When a neutral Co vacancy defect (VCo) in tetragonal ordered Hf₀.₅Ti₀.₅IrCoZn [P-4m2, no. 115] (32-atom cell, from the pure elements) is calculated with PBEsol, the E_form is 1.3 eV.
We ran HISS on hexagonal Ta₄AlC₃ [P6₃/mmc, no. 194] and found that its N(E) within ~0.4 eV of EF is 0.268 states/eV per atom.
When rhombohedral RbTmO₂ [R-3m, no. 166] is calculated with mBEEF, the calculated energy band gap is 0.6 eV.
When Ga2Al8P4SbAs5 [C2] is calculated with MACE-MPA-0 (machine-learned potential), the alloy formation enthalpy from the Imm2 parent compounds GaAl₄P₂As₃ and GaAl₄P₂Sb₃ is 7.186 meV per atom.
When trigonal HgSnSe [P3m1, no. 156] is calculated with HSE06, the V/N is 30 Å³/atom.
We ran EAM (force field) on rhombohedral CoNi₃Cu₃ [R3m, no. 160] and found that its VRH shear modulus G is 68.26 GPa, its polycrystalline Young's modulus (Hill) is 177.6 GPa, its c11 is 271.9 GPa, its c12 is 105.6 GPa, its c13 is 78.71 GPa and its c33 is 269.0 GPa.
When the (010) monoclinic TiMo₈ surface [C2/m, no. 12] (8.8 Å film) is calculated with HSE06, the N(E) within ~0.2 eV of EF is 0.627 states/eV per atom.
We ran HSE06 on the (10-10) hexagonal Ba₂Mg₆Sn₃ surface [P-62m, no. 189] (7.6 Å film) and found that its electron work function is 3.1 eV.
We ran HSE06 on Rb incorporated on the Ba sublattice (RbBa) in rhombohedral Ba₂PbB₆O₁₂ [R-3, no. 148] (1 in 4) (remark: doubtful: it includes the strain energy of another functional's geometry) and found that its energy of substitution is 4.5 eV.
We ran r2SCAN on the (010) surface of Au4Cu2Zn3 [C2/m] (3.8 Å film) and found that its calculated energy band gap is 0.0 eV.
When Te incorporated on the As sublattice (TeAs) in orthorhombic B₄PAsSb₂ [Pmm2, no. 25] (1 in 8) is calculated with PBEsol (remark: doubtful), the energy of substitution is 1.6 eV.
We ran PBEsol on Ru incorporated on the Fe sublattice (RuFe) in orthorhombic ScFeCo₂Sb₂ [Pmn2₁, no. 31] (1 in 4) and found that its N(E) within ~0.4 eV of EF is 0.524 states/eV per atom, its spin polarisation near the Fermi level is 24.13 %, its total magnetization of the cell is 11.76 Bohr magnetons and its largest local magnetic moment (spin contribution) is 2.860 Bohr magnetons.
When a (100) slab of SrTiN₂ (about 10 Å thick, with Zr for the outermost Ti) is calculated with mTASK, the valence band maximum below the vacuum level is 2.1 eV.
We ran HSE06 on Ga3PAsSb [P1] and found that its calculated largest Eg near the Fermi energy is 0.413 eV and its calculated energy gap between occupied and unoccupied states is 0.413 eV.
We ran PBEsol on the (10-11) rhombohedral Au₄Zn surface [R-3m, no. 166] (7.5 Å film) and found that its specific surface energy is 1.0 J/m².
We ran r2SCAN on O incorporated on the Cl sublattice (OCl) in rock-salt KCl [Fm-3m, no. 225] (12.5% O) and found that its length of lattice vector a is 6.211 Å, its average of the 6 shortest interatomic distances from the doping site is 2.990 Å and its relative change in volume per atom is -3.744 %.
We ran r2SCAN on the (11-20) trigonal CoNiCu₄ surface [P3m1, no. 156] (7.5 Å film) and found that its N(E) within ~0.2 eV of EF is 0.551 states/eV per atom, its spin polarisation near the Fermi level is -35.67 % and its largest local magnetic moment (spin contribution) is 2.032 Bohr magnetons.
We ran MS0 on Sn incorporated on the Al sublattice (SnAl) in sodalite-type Sr₄Al₆O₁₂S (1 in 12) and found that its calculated largest Eg near the Fermi energy is 2.548 eV and its calculated energy gap between occupied and unoccupied states is 0.299 eV.
We ran PBEsol on hexagonal TaMo₂C [P6₃/mmc, no. 194] (remark: without LO-TO splitting) and found that its highest optical phonon frequency at Γ is 677 1/cm.
When the (010) orthorhombic WTi₃O₈ surface [Immm, no. 71] (9.8 Å film) is calculated with r2SCAN, the average nearest-neighbor distance ⟨dNN⟩ is 1.892 Å, the slab thickness between the outermost nuclei is 9.090 Å and the shortest interatomic distance d_min is 1.797 Å.
When Si incorporated on the Ti sublattice (SiTi) in cubic Ti₃InN [Pm-3m, no. 221] (1 in 24) is calculated with PBEsol+DMFT, the largest screened d-shell local moment in the paramagnetic phase is 0.434 Bohr magnetons and the largest instantaneous d-shell magnetic moment is 1.634 Bohr magnetons.
When C incorporated on the O sublattice (CO) (4-fold site) in orthorhombic Ca₂Ga₂O₅ [Ima2, no. 46] (1 in 20) is calculated with optPBE-vdW, the total magnetization of the cell is 2 Bohr magnetons and the largest local magnetic moment (spin contribution) is 0.778 Bohr magnetons.
We ran PBEsol on the (001) orthorhombic LaNiGe₂ surface [Pnma, no. 62] (10.5 Å film) and found that its electron work function is 3.8 eV.
We ran PBEsol on the (110) tetragonal Sc₅MnCu₄ surface [P4/mmm, no. 123] (4.5 Å film) and found that its specific surface energy is 1.3 J/m².
We ran r2SCAN on the (010) orthorhombic VMo₂ surface [Cmcm, no. 63] (6.5 Å film) and found that its average nearest-neighbor distance ⟨dNN⟩ is 2.633 Å, its slab thickness between the outermost nuclei is 4.359 Å and its shortest interatomic distance d_min is 2.622 Å.
We ran PBEsol on trigonal ordered Hf₁.₅Zr₀.₅CSn [P3m1, no. 156] and found that its B0 is 146 GPa.
When Fe incorporated on the Si sublattice (FeSi) (site 2 of 2) in orthorhombic SiO₂ [Ibam, no. 72] (1 in 12) is calculated with CAM-B3LYP, the calculated energy gap between occupied and unoccupied states is 5.100 eV, the total magnetization of the cell is 4 Bohr magnetons and the largest local magnetic moment (spin contribution) is 3.165 Bohr magnetons.
We ran HSE06 on a neutral Sc-on-Mg antisite in MgScNb2N4 [P2/m] (32-atom cell) and found that its N(E) within ~0.4 eV of EF is 0.251 states/eV per atom.
When trigonal LiMg₂Ni₃H₉ [P-3m1, no. 164] is calculated with HSE06 (remark: doubtful: it includes the strain energy of another functional's geometry), the ΔEf is -0.2 eV atom⁻¹.
We ran vdW-DF2 on the (010) surface of SnZnO2 [Pm] (5.1 Å film) and found that its calculated energy band gap is 1.4 eV.
When the (010) orthorhombic MgY₃Ir₂RhZn₂ surface [Amm2, no. 38] (18.5 Å film) is calculated with HSE06 (remark: doubtful: it includes the strain energy of another functional's geometry), the specific surface energy is 1.4 J/m².
When cubic LaYRuPd [F-43m, no. 216] is calculated with PBEsol, the B0 is 102 GPa.